r2SCAN+rVV10 run on amorphous InGaZnO4 with 6.9 OH per nm², loss peak (mostly the O-H stretch of OH bonded to Ga) in the infrared difference spectrum (after less before, reacting groups only, field normal to the surface, 20 cm-1 line width) of the step O-AlCl2* + H2O → O-AlCl(OH)* + HCl (earlier: AlCl3 monomer binds at O-H and loses Cl as HCl), 1.2 nm² cell (remark: not checked against measurements; one small patch, and a learned potential made the glass; noisy force constants; the product may have lower forms) finished: IR intensity loss per cell (equivalent single line of the same peak height) = 3.7 km/mol
r2SCAN+rVV10 run on amorphous SiO2 with 4.1 OH per nm², loss peak (mostly the O-H stretch of weakly hydrogen-bonded OH bonded to Hf and Si) in the infrared difference spectrum (after less before, reacting groups only, field normal to the surface, 20 cm-1 line width) of the step (O)2HfCl2* + H2O → (O)2HfCl(OH)* + HCl (earlier: HfCl4 binds at O-H and loses Cl as HCl, then the grafted group loses Cl as HCl to another O-H), 1.5 nm² cell (remark: not checked against measurements; one small patch, and a learned potential made the glass; the product may have lower forms) finished: IR intensity loss per cell (equivalent single line of the same peak height) = 3.1 km/mol
r2SCAN+rVV10 run on bare ruthenium (0001) substrate, loss peak (mostly the rock of CH3 bonded to N) in the infrared difference spectrum (after less before, reacting groups only, field normal to the surface, 20 cm-1 line width) of the step NMe2* + H* → HNMe2 (earlier: HNMe2 dissociates at a bond to H), 1.0 nm² cell (remark: not checked against measurements; the product may have lower forms) finished: IR intensity loss per cell (equivalent single line of the same peak height) = 3.4 km/mol
r2SCAN+rVV10 run on bare aluminum (111) substrate, loss peak (mostly the antisymmetric C-H stretch of CH3 bonded to Si) in the infrared difference spectrum (after less before, reacting groups only, field normal to the surface, 20 cm-1 line width) of the step SiMe3* → SiMe2* + Me* (earlier: SiMe3(NMe2) dissociates at its bond to NMe2), 1.1 nm² cell (remark: not checked against measurements; the product may have lower forms) finished: IR intensity loss per cell (equivalent single line of the same peak height) = 19 km/mol